MgPt5As in P4/mmm, (001) surface / the study of adsorption in the RPA (on RPBE's orbitals and structures) / energy of H on one atom less that at its best other site, in the RPA: 0.50 eV
GeLaPd2 in Pnma, (100) surface plane, sites: 2 / the study of adsorption in the RPA (on RPBE's orbitals and structures) / energy of H on one atom less that at its best other site, in the RPA: -0.17 eV